We ran a fit to the RPA's screening (on r2SCAN's bands) on RbHSe in P4/nmm, #129 and found that its range-separation parameter μ is 1.16 Å⁻¹.
When Pb₄Pd₃NaCs in P6/mmm, #191 is calculated with r2SCAN meta-GGA, the E_form is -0.29 eV atom⁻¹.
We ran r2SCAN+rVV10 on RbCoO2 in P4/nmm and found that its bulk modulus K is 74 GPa.
When CuCo2O3 in P3m1 is calculated with HSE06 hybrid DFT, the cell volume per atom is 10.5 Å^3/atom.